DFT results

| Compound | Symmetry | Case | Theory | Remark | Result |
|---|---|---|---|---|---|
| indium gallium zinc oxide | P2/m | (v_{O} + N_{O}) complex, with its cations ordered, on the O site with 2 Ga + 2 Zn neighbours at a mean 1.99 Å and the O site with 2 Ga + 2 Zn neighbours at a mean 2.03 Å, net spin 1 μB at charge 0 and 0 μB at charge -1 | DD-r2SCAN | one charge is never the lowest (negative U); such barriers missed their lab check, and real ones can be far lower | Eb,n (classical, CC diagram, q = 0 before capture) 0.06 eV; Marcus-theory energy barrier to electron capture, initial charge 0 0.06 eV; Marcus-theory energy barrier to hole capture, initial charge -1 1.29 eV |
| 1,2,4-triazole adsorbed on amorphous SiO2 with 2.1 OSiMe3 and 2.1 OH per nm² | - | coverage 0.69 per nm², intact | rev-vdW-DF2//r2SCAN+rVV10 | not checked against measurements; distant slab atoms move, so it may depend on the cell's size; one small patch, and a learned potential made the glass; the surface is metastable, as it has a lower form | electronic adsorption energy ΔE_ads, exothermic negative -0.74 eV |
| elemental ruthenium | Fm-3m | Ni_Ru at the (111) CTB | RPBE on r2SCAN geometries | not checked against measurements | ΔE_seg (site adjacent to the fault plane, nearest position, negative = segregation favored) 0.082 eV; E_seg at the most stable site near the fault, negative for binding -0.056 eV |